Calculated properties

| Crystal | Case | Functional | Remark | Result |
|---|---|---|---|---|
| ZrO2:(La,Ta) in the polar Pca2₁ phase, on 3.12% and 3.12% of cation sites respectively | σ = 0, Zr30LaTaO64 SQS (one configuration), lowest path found for P reversal of 32 f.u., no constraint on the path | GGA-PBEsol | not checked against measurements | switching barrier 30.9 meV per formula unit |
| B-doped wurtzite GaN with B on 16.7% of cation sites | (0001)-oriented film at +3% epitaxial strain, biaxial, one Ga40B8N48 special quasirandom structure, uniform switching through the hexagonal layered (h-BN-type) phase | r2SCAN meta-GGA | not checked against measurements | switching barrier 357.0 meV per formula unit; energy of the reversed state relative to the start, with the dopants left in place 7.9 meV per formula unit |